Computed values

formula & case & method & remark & result \\
\hline
amorphous Ga-Zn oxide (Ga:Zn = 2:1) & O atom (bonded to 2 Ga and 2 Zn at 1.90 to 2.09 Å), defect-free, quenched sample 8 & HSE06 on r2SCAN geometries & such values missed their lab check; a learned potential made the glass & ¹⁷O quadrupolar coupling constant C_Q -2.15 MHz \\
amorphous In-Ga-Zn oxide (In:Ga:Zn = 3:1:1) & O atom (bonded to 3 In; to 3 In and 1 Ga without the defect; 2.68 Å from the defect) at an O vacancy (charge +2; the missing O was bonded to 4 In; nearest metals In at 2.2 Å, In at 2.6 Å, In at 2.7 Å, In at 3.1 Å and In at 3.6 Å) & LAK on r2SCAN geometries & such values missed their lab check; a learned potential made the glass & ¹⁷O quadrupolar coupling constant C_Q 3.77 MHz \\
amorphous In-Ga oxide (In:Ga = 3:1) & O atom (bonded to 3 In at 2.07 to 2.12 Å), defect-free, quenched sample 6 & HSE06 on r2SCAN geometries & such values missed their lab check; a learned potential made the glass & ¹⁷O quadrupolar coupling constant C_Q 4.54 MHz \\
InGaZnO$_{4}$ in the amorphous state & O atom (bonded to 2 In and 1 Zn; 2.95 Å from the defect) at an O vacancy with one H 2.3 Å away (charge +1; as H on metal; the missing O was bonded to 1 In, 1 Ga and 2 Zn; the metals nearest to the vacant site are Ga at 2.0 Å, Zn at 2.2 Å, Zn at 2.4 Å, In at 3.0 Å and Ga at 3.1 Å) & r2SCAN & such values missed their lab check; a learned potential made the glass & ¹⁷O quadrupolar coupling constant C_Q 5.25 MHz; EFG asymmetry parameter η 0.86 \\
amorphous indium zinc oxide with an atomic In:Zn ratio of 1:2 & O atom (neighbours Zn at 1.93 Å (which has 4 O), Zn at 1.96 Å (4 O), In at 2.16 Å (6 O), Zn at 2.28 Å (5 O); 3.98 Å from the defect) at an O vacancy (charge 0; the missing O was bonded to 1 In and 3 Zn; nearest metals Zn at 1.5 Å, Zn at 1.7 Å, Zn at 1.8 Å, In at 2.8 Å and In at 2.9 Å) & LAK on r2SCAN geometries & such values missed their lab check; a learned potential made the glass & ¹⁷O quadrupolar coupling constant C_Q 1.79 MHz; EFG asymmetry parameter η 0.25 \\
amorphous gallium zinc oxide with an atomic Ga:Zn ratio of 5:1 & O atom (bonded to 3 Ga; 2.89 Å from the defect) at an O vacancy holding one H (charge -1; as H on metal; the missing O was bonded to 2 Ga and 1 Zn; nearest metals Ga at 1.6 Å, Ga at 1.6 Å, Zn at 2.3 Å, Ga at 2.9 Å and Ga at 3.1 Å) & HSE06 on r2SCAN geometries & such values missed their lab check; a learned potential made the glass; metals trap two of the electrons & ¹⁷O quadrupolar coupling constant C_Q 6.45 MHz \\
amorphous InGaZnO_x (In/Ga/Zn molar ratio 10/1/1) & O atom (bonded to 4 In; 3.69 Å from the defect) at an O vacancy (charge +2; the missing O was bonded to 4 In; nearest metals In at 2.1 Å, In at 2.2 Å, In at 2.5 Å, In at 2.6 Å and Zn at 3.4 Å) & r2SCAN & such values missed their lab check; a learned potential made the glass & ¹⁷O quadrupolar coupling constant C_Q 1.97 MHz; EFG asymmetry parameter η 0.79 \\
amorphous InGaZnO_x (In/Ga/Zn molar ratio 1/4/1) & O atom (bonded to 3 Ga and 1 Zn at 1.89 to 2.19 Å), defect-free, quenched sample 3 & r2SCAN & such values missed their lab check; a learned potential made the glass & ¹⁷O quadrupolar coupling constant C_Q 2.64 MHz; EFG asymmetry parameter η 0.86 \\
amorphous InGaZnO_x (In/Ga/Zn molar ratio 2/3/1) & O atom (bonded to 1 In, 1 Ga and 1 Zn at 1.83 to 2.11 Å), defect-free, quenched sample 3 & r2SCAN & such values missed their lab check; a learned potential made the glass & ¹⁷O quadrupolar coupling constant C_Q 5.07 MHz; EFG asymmetry parameter η 0.41 \\
amorphous InGaZnO_x (In/Ga/Zn molar ratio 1/3/6) & O atom (bonded to 1 Ga and 2 Zn; 3.72 Å from the defect) at interstitial H (charge -1; as H on metal; nearest metals Ga at 1.6 Å, Ga at 2.0 Å, Ga at 2.9 Å, In at 3.0 Å and Zn at 3.3 Å) & LAK on r2SCAN geometries & such values missed their lab check; a learned potential made the glass; usually not the lowest form at this charge & ¹⁷O quadrupolar coupling constant C_Q 5.05 MHz \\
amorphous indium gallium oxide with an atomic In:Ga ratio of 1:5 & O atom (bonded to 1 In and 2 Ga at 1.83 to 2.43 Å), defect-free, quenched sample 6 & r2SCAN & such values missed their lab check; a learned potential made the glass & ¹⁷O quadrupolar coupling constant C_Q 4.48 MHz; EFG asymmetry parameter η 0.61 \\
amorphous In-Zn oxide (In:Zn = 2:1) & O atom (bonded to 1 In and 3 Zn at 1.95 to 2.19 Å), defect-free, quenched sample 3 & r2SCAN & such values missed their lab check; a learned potential made the glass & ¹⁷O quadrupolar coupling constant C_Q -0.85 MHz; EFG asymmetry parameter η 0.81 \\
amorphous indium zinc oxide with an atomic In:Zn ratio of 1:3 & O atom (bonded to 4 Zn at 1.88 to 1.98 Å), defect-free, quenched sample 6 & HSE06 on r2SCAN geometries & such values missed their lab check; a learned potential made the glass & ¹⁷O quadrupolar coupling constant C_Q 1.12 MHz \\
amorphous InGaZnO_x (In/Ga/Zn molar ratio 3/2/1) & O atom (bonded to 3 In and 1 Zn at 2.02 to 2.26 Å), defect-free, quenched sample 7 & HSE06 on r2SCAN geometries & such values missed their lab check; a learned potential made the glass & ¹⁷O quadrupolar coupling constant C_Q 2.80 MHz \\
amorphous In-Ga oxide (In:Ga = 2:1) & O atom (bonded to 4 In; 2.62 Å from the defect) at an O vacancy holding one H (charge +1; as H on metal; the missing O was bonded to 4 In; nearest metals In at 2.2 Å, In at 2.2 Å, In at 2.4 Å, In at 2.6 Å and In at 3.6 Å) & r2SCAN & such values missed their lab check; a learned potential made the glass & ¹⁷O quadrupolar coupling constant C_Q -1.19 MHz; EFG asymmetry parameter η 0.78 \\
In$_{2}$O$_{3}$ in the amorphous state & O atom (bonded to 4 In at 2.13 to 2.35 Å), defect-free, quenched sample 5 & HSE06 on r2SCAN geometries & such values missed their lab check; a learned potential made the glass & ¹⁷O quadrupolar coupling constant C_Q -1.48 MHz \\
amorphous In-Ga-Zn oxide (In:Ga:Zn = 4:1:1) & O atom (bonded to 1 In, 1 Ga and 2 Zn at 1.94 to 2.11 Å), defect-free, quenched sample 6 & HSE06 on r2SCAN geometries & such values missed their lab check; a learned potential made the glass; the sign means little, as η is near 1 & ¹⁷O quadrupolar coupling constant C_Q 1.60 MHz \\
amorphous indium gallium oxide with an atomic In:Ga ratio of 1:2 & O atom (bonded to 2 In and 1 Ga; 3.84 Å from the defect) at an O vacancy (charge 0; the missing O was bonded to 2 Ga; nearest metals Ga at 1.6 Å, Ga at 1.7 Å, Ga at 2.6 Å, In at 3.3 Å and In at 3.5 Å) & r2SCAN & such values missed their lab check; a learned potential made the glass & ¹⁷O quadrupolar coupling constant C_Q 5.31 MHz; EFG asymmetry parameter η 0.03 \\
amorphous InGaZnO_x (In/Ga/Zn molar ratio 2/1/2) & O atom (bonded to 2 In, 1 Ga and 1 Zn; 3.25 Å from the defect) at an O vacancy holding two H (charge +2; as one H on metal and a hydroxyl; the missing O was bonded to 3 In and 1 Zn; nearest metals Zn at 1.9 Å, In at 2.1 Å, In at 2.2 Å, Ga at 3.7 Å and In at 3.8 Å) & LAK on r2SCAN geometries & such values missed their lab check; a learned potential made the glass; the sign means little, as η is near 1 & ¹⁷O quadrupolar coupling constant C_Q -2.61 MHz \\
amorphous InGaZnO_x (In/Ga/Zn molar ratio 3/1/2) & O atom (bonded to 3 In and 1 Zn; 3.16 Å from the defect) at an O vacancy holding two H (charge 0; as two H on metals; the missing O was bonded to 4 In; nearest metals In at 2.1 Å, In at 2.2 Å, In at 2.5 Å, In at 2.5 Å and Ga at 3.6 Å) & HSE06 on r2SCAN geometries & such values missed their lab check; a learned potential made the glass & ¹⁷O quadrupolar coupling constant C_Q -2.45 MHz \\
Ga$_{2}$O$_{3}$ in the amorphous state & O atom (bonded to 3 Ga; 2.40 Å from the defect) at an O vacancy holding two H (charge 0; as two H on metals; the missing O was bonded to 3 Ga; nearest metals Ga at 1.6 Å, Ga at 2.0 Å, Ga at 2.1 Å, Ga at 3.0 Å and Ga at 3.6 Å) & HSE06 on r2SCAN geometries & such values missed their lab check; a learned potential made the glass & ¹⁷O quadrupolar coupling constant C_Q 5.39 MHz \\
amorphous indium gallium oxide with an atomic In:Ga ratio of 1:1 & O atom (bonded to 2 In and 1 Ga; 3.17 Å from the defect) at an O vacancy with one H 2.1 Å away (charge -1; as H on metal; the missing O was bonded to 1 In and 2 Ga; the metals nearest to the vacant site are Ga at 1.4 Å, In at 1.7 Å, Ga at 2.5 Å, Ga at 3.4 Å and Ga at 3.4 Å) & r2SCAN & such values missed their lab check; a learned potential made the glass; the structure isn't a minimum in HSE06; metals trap two of the electrons, and in HSE06 such forms are almost never as stable as charge +1 & ¹⁷O quadrupolar coupling constant C_Q 5.04 MHz; EFG asymmetry parameter η 0.31 \\
amorphous In-Ga-Zn oxide (In:Ga:Zn = 2:1:3) & O atom (bonded to 1 Ga and 2 Zn; 2.83 Å from the defect) at an O vacancy holding one H (charge -1; as H on metal; the missing O was bonded to 1 Ga and 3 Zn; nearest metals Ga at 1.8 Å, Zn at 1.9 Å, Zn at 2.5 Å, Zn at 2.9 Å and Zn at 3.3 Å) & HSE06 on r2SCAN geometries & such values missed their lab check; a learned potential made the glass; it may ionize in a larger cell; metals trap two of the electrons, and in HSE06 such forms are almost never as stable as charge +1 & ¹⁷O quadrupolar coupling constant C_Q 4.06 MHz \\
amorphous InGaZnO_x (In/Ga/Zn molar ratio 1/2/1) & O atom (bonded to 1 In and 2 Ga; 3.08 Å from the defect) at an O vacancy (charge +2; the missing O was bonded to 1 In, 1 Ga and 1 Zn; nearest metals In at 2.1 Å, Zn at 2.3 Å, Ga at 2.6 Å, Ga at 3.7 Å and Ga at 3.9 Å) & r2SCAN & such values missed their lab check; a learned potential made the glass & ¹⁷O quadrupolar coupling constant C_Q 4.93 MHz; EFG asymmetry parameter η 0.47 \\
amorphous InGaZnO_x (In/Ga/Zn molar ratio 5/1/6) & O atom (bonded to 4 In; 3.09 Å from the defect) at an O vacancy holding one H (charge +1; as H on metal; the missing O was bonded to 2 In and 2 Zn; nearest metals Zn at 1.7 Å, In at 2.0 Å, In at 2.6 Å, Zn at 2.8 Å and Zn at 3.0 Å) & LAK on r2SCAN geometries & such values missed their lab check; a learned potential made the glass; the sign means little, as η is near 1 & ¹⁷O quadrupolar coupling constant C_Q -1.78 MHz \\
amorphous InGaZnO_x (In/Ga/Zn molar ratio 1/3/2) & O atom (bonded to 2 In and 2 Zn; 2.99 Å from the defect) at an O vacancy (charge 0; the missing O was bonded to 1 In and 2 Zn; nearest metals Zn at 1.8 Å, In at 1.8 Å, Zn at 1.8 Å, In at 3.4 Å and In at 3.4 Å) & HSE06 on r2SCAN geometries & such values missed their lab check; a learned potential made the glass & ¹⁷O quadrupolar coupling constant C_Q 0.77 MHz \\
amorphous indium zinc oxide with an atomic In:Zn ratio of 1:5 & O atom (bonded to 1 In and 3 Zn; 1.94 Å from the defect) at interstitial H (charge -1; as a hydroxyl; nearest metals Zn at 2.4 Å, Zn at 2.5 Å, Zn at 2.7 Å, Zn at 2.8 Å and In at 2.8 Å) & r2SCAN & such values missed their lab check; a learned potential made the glass; it may ionize in a larger cell; metals trap two of the electrons, and in HSE06 such forms are almost never as stable as charge +1; includes a lasting rearrangement of the glass & ¹⁷O quadrupolar coupling constant C_Q -1.65 MHz; EFG asymmetry parameter η 0.11 \\
amorphous Ga-Zn oxide (Ga:Zn = 1:2) & O atom (bonded to 4 Zn; 2.96 Å from the defect) at an O vacancy (charge 0; the missing O was bonded to 1 Ga and 3 Zn; nearest metals Zn at 1.6 Å, Zn at 1.7 Å, Ga at 1.8 Å, Zn at 2.3 Å and Zn at 3.5 Å) & HSE06 on r2SCAN geometries & such values missed their lab check; a learned potential made the glass & ¹⁷O quadrupolar coupling constant C_Q -1.62 MHz \\
amorphous gallium zinc oxide with an atomic Ga:Zn ratio of 1:1 & O atom (bonded to 1 Ga and 2 Zn; 4.00 Å from the defect) at interstitial H (charge -1; as a hydroxyl; nearest metals Zn at 2.4 Å, Zn at 2.4 Å, Zn at 2.5 Å, Zn at 2.6 Å and Ga at 2.7 Å) & HSE06 on r2SCAN geometries & such values missed their lab check; a learned potential made the glass; metals trap two of the electrons; includes a lasting rearrangement of the glass & ¹⁷O quadrupolar coupling constant C_Q 4.93 MHz \\
amorphous InGaZnO_x (In/Ga/Zn molar ratio 5/1/3) & O atom (neighbours Ga at 1.89 Å (which has 5 O), In at 2.11 Å (4 O), In at 2.42 Å (6 O), In at 2.61 Å (6 O); 2.82 Å from the defect) at an O vacancy with one H 2.5 Å away (charge -1; as H on metal; the missing O was bonded to 2 In, 1 Ga and 1 Zn; the metals nearest to the vacant site are In at 1.8 Å, In at 1.9 Å, In at 2.7 Å, In at 3.3 Å and Ga at 3.6 Å) & HSE06 on r2SCAN geometries & such values missed their lab check; a learned potential made the glass; it may ionize in a larger cell; metals trap two of the electrons, and in HSE06 such forms are almost never as stable as charge +1 & ¹⁷O quadrupolar coupling constant C_Q -2.64 MHz; EFG asymmetry parameter η 0.67 \\
amorphous InGaZnO_x (In/Ga/Zn molar ratio 1/1/4) & O atom (bonded to 1 In and 3 Zn; 2.47 Å from the defect) at interstitial H (charge +1; as a hydroxyl; nearest metals Zn at 2.4 Å, Zn at 2.4 Å, Zn at 2.5 Å, Zn at 2.7 Å and In at 2.7 Å) & r2SCAN & such values missed their lab check; a learned potential made the glass & ¹⁷O quadrupolar coupling constant C_Q 3.96 MHz; EFG asymmetry parameter η 0.27 \\